{"formula": "4H-carborundum", "sg": "No. 186", "case": "(V_Si–Sc_Si) defect complex, hexagonal and quasi-cubic Si sites, net spin 2 μB at charge -1 and 3 μB at charge -2, metastable configuration at charge -1", "xc": "DD-r2SCAN", "remark": "the same atoms are lower as another defect; may be a broken-symmetry spin state; the spin is unsure; the pair isn't bound at some charges", "double acceptor level (1-/2-) above Ev [eV]": 1.87, "double acceptor level (1-/2-) below Ec [eV]": 1.64}
{"formula": "the gas-phase dissociative ionization e⁻ + Co(CO)2(NO)(OH2) → Co(CO)2(OH2) + NO⁺ + 2 e⁻", "xc": "CCSD(T)//ωB97X-D3(BJ)", "remark": "not checked against measurements; some of this molecule's thresholds have a large triples correction; spin-contaminated", "0 K thermochemical threshold energy [eV]": 11.33}
{"formula": "reaction ZrF* + H* → Zr* + HF* on Al-terminated D023-ZrAl3(110)", "xc": "r2SCAN+rVV10//rev-vdW-DF2", "remark": "this method puts whole depositions too far uphill", "reaction energy with each species adsorbed separately [eV]": 2.68}
{"formula": "GaAs (110) slab with every top Ga bonded to one OH and every top As to one H", "case": "etch step *AsH + HCl(g) → Cl (on 1 Ga) + *AsH-H (HCl splitting its H-Cl bond), 1.35 nm² supercell", "xc": "ωB97M-V//r2SCAN+rVV10", "remark": "not checked against measurements; the surface is metastable, as it has a lower form", "energy of reaction, separated reactants to product [eV]": -0.14}
{"formula": "A-type lanthanum sesquioxide", "case": "(H_i–Al_La) defect complex, charge +1, C1 but nearly Cs symmetry, atom: the defect's H, with 1 O and 3 La as neighbours", "xc": "r2SCAN", "H...O separation to the closest acceptor toward which the O-H bond is directed [Å]": 2.21, "R(O···O) to the nearest acceptor faced by the O–H group [Å]": 3, "angle at H between the donor O and the nearest acceptor (O) that the O-H group faces [degrees]": 137}
{"formula": "amorphous Ga2O3", "case": "Ga atom (bonded to 5 O; to 4 O without the defect; 3.64 Å from the defect) at an O vacancy holding one H (charge -1; as H on metal; the missing O was bonded to 3 Ga; nearest metals Ga at 1.4 Å, Ga at 1.5 Å, Ga at 2.6 Å, Ga at 2.8 Å and Ga at 3.4 Å)", "xc": "LAK on r2SCAN geometries", "remark": "such values missed their lab check; a learned potential made the glass; the structure isn't a minimum in HSE06; metals trap two of the electrons", "⁷¹Ga quadrupole coupling constant (C_Q) [MHz]": 16.4}
{"formula": "reaction Al(Me-amd)I* → AlI* + Me-amd* on Al/Cu-terminated η2-CuAl(001) (axes b < c < a)", "case": "Me-amd: N,N'-dimethylacetamidinate", "xc": "rev-vdW-DF2", "remark": "this method puts whole depositions too far uphill", "reaction energy with each species adsorbed separately [eV]": 0.36}
{"formula": "reaction Rh(acac)3* → Rh(CH3C(O)CHC(CH2)O)(acac)2* + H* on Rh(211) precovered with 11.2 B per nm²", "case": "1.78 nm² cell, acac: acetylacetonate", "xc": "rev-vdW-DF2", "remark": "this method missed its lab check on clean surfaces' barriers; the surface itself rearranges", "energy barrier for the surface reaction from the adsorbed initial state [eV]": 0.80}
{"formula": "homogeneous gas reaction in which InHF2 and SiH4 swap ligands to yield InH2F and SiH3F", "xc": "ωB97X-D3(BJ)", "In–F interatomic distance for the bond that reacts in the first reactant [Å]": 1.94, "In–F Mayer bond order in the first reactant (reacting bond)": 0.86, "Hirshfeld charge of In in the first reactant [e]": 0.80, "Si–H interatomic distance for the bond undergoing reaction in the second reactant [Å]": 1.48, "MBO(Si–H) for the reacting bond in the second reactant": 0.96, "Hirshfeld partial charge on the Si atom of the second reactant [e]": 0.29}
{"formula": "isolated Ta(ads) at step B (triangular microfacet) of Re(0001)", "xc": "transition-state theory on r2SCAN+rVV10", "remark": "this method missed its lab check on barriers", "terrace hopping rate per path at 25 °C [s⁻¹]": 5.9e+07, "terrace hopping rate per path at 100 °C [s⁻¹]": 4.7e+08, "terrace hopping rate per path at 250 °C [s⁻¹]": 5e+09, "terrace hopping rate per path at 400 °C [s⁻¹]": 1.9e+10}
{"formula": "the aqueous reaction H15FSi10 (SMILES F[Si]12[SiH2][SiH]3[SiH2][SiH]([SiH2][SiH]([SiH2]3)[SiH2]1)[SiH2]2) + S(O)2(OH)(OOH) → H15FOSi10 (SMILES F[Si]12O[SiH2][SiH]3[SiH2][SiH]([SiH2][SiH]([SiH2]3)[SiH2]1)[SiH2]2) + H2SO4", "case": "undissociated molecules at 1 mol/L in pure water, no explicit solvent", "xc": "DLPNO-CCSD(T)/CBS//B3LYP-D4 plus ωB97M-V/SMD solvation", "remark": "checked against only a few measurements", "reaction free energy at 25 °C [kJ mol⁻¹]": -525.7}
{"formula": "hydroxylated m-HfO2(-111) with 2.3 terminal OH, 2.3 bridging OH and 2.3 H2O per nm²", "case": "O atom (bonded to Ru; one of 2 alike) of intact adsorbed RuO4, areal coverage of 0.76 per square nanometer", "xc": "HSE06 ΔSCF on r2SCAN+rVV10 geometries", "remark": "its lab check passed, but had no case like this; a bond of the surface opens; less sure, as electrons probably drifted into a level that the hole pulls down", "O 1s binding energy (referenced to the vacuum level of the adsorbate-free surface, calibrated to one measured line) [eV]": 536.24, "XPS chemical shift of O 1s from the substrate component [eV]": 1.51}
{"formula": "tantalum disilicide", "sg": "No. 180", "case": "point defect Cr_Ta", "xc": "RPBE on r2SCAN geometries", "remark": "not checked against measurements", "defect formation energy of dissolved Cr, chemical potentials fixed by bulk Cr and bulk Ta [eV]": 1.03}
{"formula": "F at the (20-21)[1-210] symmetric tilt grain boundary in hcp Ru", "case": "one solute atom per 0.72 nm²", "xc": "r2SCAN", "remark": "not checked against measurements; the host has moments that may be an artifact", "E_seg^FS (substitutional site in bulk Ru → most stable site on either fracture surface, negative = bound) [eV]": -5.35}
{"formula": "AlFI2 adsorbed on the Al-terminated NiAl(100) surface", "xc": "detailed balance with unit sticking on optB88-vdW//rev-vdW-DF2", "remark": "the same calculation in rev-vdW-DF2 missed its lab check on binding energies", "log10 of the desorption rate constant in s⁻¹ at 200 °C": -14.6, "log10 of the desorption rate constant in s⁻¹ at 300 °C": -9.1, "log10 of the desorption rate constant in s⁻¹ at 400 °C": -5.3}
{"formula": "low-density amorphous structure of InGaZnO4 at 4.75 grams per cubic centimetre", "case": "O atom (neighbours In at 2.09 Å (which has 5 O), In at 2.12 Å (5 O), In at 2.15 Å (4 O); 2.46 Å from the defect) at an O vacancy (charge 0; the missing O was bonded to 3 In; nearest metals In at 1.7 Å, In at 1.9 Å, In at 2.0 Å, Zn at 3.1 Å and Zn at 3.4 Å)", "xc": "LAK with a full core hole on r2SCAN geometries", "remark": "such values missed their lab check; a learned potential made the glass", "O K-edge XAS onset shift vs. the same atom in the defect-free structure [eV]": -0.23, "O K-edge XAS spectral centroid relative to that of the same atom in the absence of the defect [eV]": -0.03}